{"compound": "CuMnLi14O9", "space_group": "No. 143", "system": "(0001) biaxial strain, ε = +2%", "method": "SevenNet-0 (machine-learned potential)", "elastic strain energy [meV per atom]": 2.588, "average in-plane stress (tensile positive) [GPa]": 2.174}
{"compound": "CsRbNbCl4Br2", "space_group": "I-4m2", "system": "+3% uniaxial strain along [001], other dimensions held", "method": "SevenNet-l3i5 (machine-learned potential)", "elastic strain energy [meV per atom]": 1.135, "uniaxial stress σ (positive in tension) [GPa]": 0.343}
{"compound": "Pb2Sn2HgS5", "space_group": "Cm", "system": "+1.5% biaxial strain in the (001) plane", "method": "DFT-r2SCAN", "elastic strain energy [meV per atom]": 1.839, "average in-plane stress (tensile positive) [GPa]": 0.776}
{"compound": "Ba2SiO4", "space_group": "P21/m", "system": "-3.6% biaxial strain in the (100) plane, other dimensions held", "method": "DFT-PBEsol", "remark": "doubtful: two programs disagree under PBEsol", "elastic strain energy [meV per atom]": 21.08}
{"compound": "CrPtPdNi", "space_group": "P2/m", "system": "+0.8% biaxial strain in the (010) plane", "method": "SevenNet-l3i5 (machine-learned potential)", "elastic strain energy [meV per atom]": 1.659, "average in-plane stress (tensile positive) [GPa]": 2.453}
{"compound": "ScZn3AlO6", "space_group": "R3m", "system": "-2.25% biaxial strain in the (11-20) plane", "method": "SevenNet-0 (machine-learned potential)", "elastic strain energy [meV per atom]": 8.329, "average in-plane stress (tensile positive) [GPa]": -5.025}
{"compound": "CaOF", "space_group": "No. 12", "system": "(001) biaxial strain, ε = +2.4%", "method": "SevenNet-0 (machine-learned potential)", "elastic strain energy [meV per atom]": 5.407, "average in-plane stress (tensile positive) [GPa]": 2.604}
{"compound": "HfBa2OS3", "space_group": "No. 71", "system": "(001) biaxial strain, ε = -1%", "method": "DFT-r2SCAN", "elastic strain energy [meV per atom]": 3.371, "average in-plane stress (tensile positive) [GPa]": -2.155}
{"compound": "Ba6SSe3Te2", "space_group": "No. 12", "system": "(100) biaxial strain, ε = -0.8%", "method": "DFT-r2SCAN", "elastic strain energy [meV per atom]": 1.631, "average in-plane stress (tensile positive) [GPa]": -0.778}
{"compound": "B19 PtMo", "system": "[100] axis strained uniaxially by -0.5%", "method": "PET-MAD-S 1.6 (machine-learned potential)", "elastic strain energy [meV per atom]": 0.546, "uniaxial stress σ (positive in tension) [GPa]": -2.309}
{"compound": "Mg2VO3", "space_group": "Immm", "system": "-1% uniaxial strain along [010]", "method": "PET-OMat-S+D3(BJ) (machine-learned potential)", "elastic strain energy [meV per atom]": 0.937, "uniaxial stress σ (positive in tension) [GPa]": -3.236}
{"compound": "Pd2Pb", "space_group": "P63/mmc", "system": "+2% biaxial strain in the (0001) plane", "method": "EAM (force field)", "elastic strain energy [meV per atom]": 8.742, "average in-plane stress (tensile positive) [GPa]": 3.440}
{"compound": "ZnCuRhY3Mg3", "space_group": "No. 190", "system": "[1-100]–[11-20] shear strain: +1.12%", "method": "PET-MAD-S 1.6 (machine-learned potential)", "elastic strain energy [meV per atom]": 0.245, "σ_shear [GPa]": 0.311}
{"compound": "Al3Co2Cu", "space_group": "No. 139", "system": "[100]–[001] shear strain: +6.75%", "method": "PET-OMAD-S (machine-learned potential)", "elastic strain energy [meV per atom]": 21.32, "σ_shear [GPa]": 8.652}
{"compound": "ordered Ge0.4Si0.6", "space_group": "No. 74", "system": "(010) biaxial strain, ε = -2%", "method": "DFT-r2SCAN", "elastic strain energy [meV per atom]": 11.27, "average in-plane stress (tensile positive) [GPa]": -4.269}
{"compound": "HfCl4", "space_group": "No. 13", "system": "(001) biaxial strain, ε∥ = +2%, ε⊥ = 0", "method": "rev-vdW-DF2", "elastic strain energy [meV per atom]": 0.940, "average in-plane stress (tensile positive) [GPa]": 0.433}
{"compound": "Tl2Zn4NbTa", "space_group": "No. 123", "system": "(110) biaxial strain, ε = +1%", "method": "PET-OMat-S (machine-learned potential)", "elastic strain energy [meV per atom]": 2.108, "average in-plane stress (tensile positive) [GPa]": 1.881}
{"compound": "pyrite-type SnO2", "system": "[110]–[001] shear strain: +3.38%", "method": "MACE-MPA-0 (machine-learned potential)", "elastic strain energy [meV per atom]": 4.005, "σ_shear [GPa]": 3.301}
{"compound": "Ni2Mn", "space_group": "No. 11", "system": "+3% strain along [100], no Poisson relaxation", "method": "MEAM (force field)", "elastic strain energy [meV per atom]": 8.090, "uniaxial stress σ (positive in tension) [GPa]": 7.172}
{"compound": "cubic perovskite AlLaO3", "system": "(001) biaxial strain, ε = +1%", "method": "PBEsol+D3(BJ)", "elastic strain energy [meV per atom]": 2.737, "average in-plane stress (tensile positive) [GPa]": 4.080}
{"compound": "Ti", "space_group": "P6/mmm", "system": "-0.5% uniaxial strain along [0001]", "method": "MEAM (force field)", "elastic strain energy [meV per atom]": 0.194, "uniaxial stress σ (positive in tension) [GPa]": -0.766}
{"compound": "CuAu3", "space_group": "No. 59", "system": "(001) biaxial strain, ε∥ = +1.6%, ε⊥ = 0", "method": "SevenNet-l3i5 (machine-learned potential)", "elastic strain energy [meV per atom]": 7.108, "average in-plane stress (tensile positive) [GPa]": 4.068}
{"compound": "Co7Ti", "space_group": "No. 187", "system": "(0001) biaxial strain, ε = -1.5%", "method": "SevenNet-0 (machine-learned potential)", "elastic strain energy [meV per atom]": 5.732, "average in-plane stress (tensile positive) [GPa]": -5.709}
{"compound": "SnSiGeO6", "space_group": "No. 1", "system": "(010) biaxial strain, ε = +2.4%", "method": "PET-MAD-S 1.6 (machine-learned potential)", "elastic strain energy [meV per atom]": 2.715, "average in-plane stress (tensile positive) [GPa]": 1.190}
{"compound": "Au4ScCa3", "space_group": "No. 123", "system": "(001) biaxial strain, ε = -3%", "method": "DFT-PBEsol", "remark": "doubtful", "elastic strain energy [meV per atom]": 11.11}
{"compound": "hexagonal La2O2S", "space_group": "P-3m1", "system": "-1% uniaxial strain along [1-100]", "method": "DFT-r2SCAN", "elastic strain energy [meV per atom]": 0.821, "uniaxial stress σ (positive in tension) [GPa]": -1.236}
{"compound": "wolframite-type WNiO4", "system": "(010) biaxial strain, ε∥ = +2%, ε⊥ = 0", "method": "SevenNet-0 (machine-learned potential)", "elastic strain energy [meV per atom]": 8.369, "average in-plane stress (tensile positive) [GPa]": 5.817}
{"compound": "Mo7W5", "space_group": "No. 10", "system": "(001) biaxial strain, ε = +1%", "method": "PET-OMat-S (machine-learned potential)", "elastic strain energy [meV per atom]": 4.419, "average in-plane stress (tensile positive) [GPa]": 4.396}
{"compound": "S", "space_group": "P3221", "system": "+1.5% uniaxial strain along [0001]", "method": "PET-OMat-S+D3(BJ) (machine-learned potential)", "elastic strain energy [meV per atom]": 2.022, "uniaxial stress σ (positive in tension) [GPa]": 1.848}
{"compound": "AuSbO2", "space_group": "No. 166", "system": "(0001) biaxial strain, ε = -3%", "method": "MACE-MPA-0 (machine-learned potential)", "elastic strain energy [meV per atom]": 9.514, "average in-plane stress (tensile positive) [GPa]": -3.027}
{"compound": "HgPb4Te5", "space_group": "No. 139", "system": "(001) biaxial strain, ε = +2%", "method": "DFT-PBEsol", "elastic strain energy [meV per atom]": 8.326, "average in-plane stress (tensile positive) [GPa]": 2.019}
{"compound": "BiGaIn6", "space_group": "No. 123", "system": "(100) biaxial strain, ε = +3%", "method": "BLYP", "remark": "doubtful", "elastic strain energy [meV per atom]": 0.896}